First-principles data

Compound & System & Theory & Remark & Mixing enthalpy ΔH$_{mix}$ with respect to CaCdBr$_4$ and SrCdBr$_4$ in the same 2D structure [meV/atom] \\
\hline
Br16 Ca3 Cd4 Sr1 & 2D slab & LDA & doubtful: it includes the strain energy of another functional's geometry & 0.575 \\